Calculated properties

When a Ru atom (bonded to H and 6 C, and to 4 Cu of the surface) of intact adsorbed Ru(EtCp)2 on bare Cu(100) surface (surface coverage 0.99 nm⁻²) is calculated with PBEsol ΔSCF on r²SCAN+rVV10 geometries (remark: its lab check passed, but had no case like this; partly dissociated, with a bond stretched by over 18%; its calibration, in a metal, may not carry over; less sure for a transition metal in a compound), the core-level Ru 3d5/2 binding energy (from the Fermi level, calibrated to one measured line) is 279.60 eV. When a surface Ru atom (bonded to 9 Ru, and to 2 C of the adsorbate; 0.1 Å above the adsorbate-free surface's top heavy atom; one of 2 alike) beside intact adsorbed ZrCp(NMe2)3 on bare Ru(0001) surface (surface coverage 0.99 nm⁻²) is calculated with PBEsol ΔSCF on r²SCAN+rVV10 geometries (remark: its lab check passed, but had no case like this; partly dissociated, with a bond stretched by over 18%), the core-level Ru 3d5/2 binding energy (from the Fermi level, calibrated to one measured line) is 279.73 eV and the core-level Ru 3d5/2 binding-energy shift (relative to the substrate's own line) is -0.27 eV. When a Ru atom (bonded to 6 C, and to 4 Mo of the surface) of intact adsorbed RuCp2 on bare Mo(110) surface (surface coverage 0.89 nm⁻²) is calculated with r²SCAN ΔSCF on r²SCAN+rVV10 geometries (remark: its lab check passed, but had no case like this; partly dissociated, with a bond stretched by over 18%; its calibration, in a metal, may not carry over; less sure for a transition metal in a compound), the core-level Ru 3d5/2 binding energy (from the Fermi level, calibrated to one measured line) is 279.77 eV.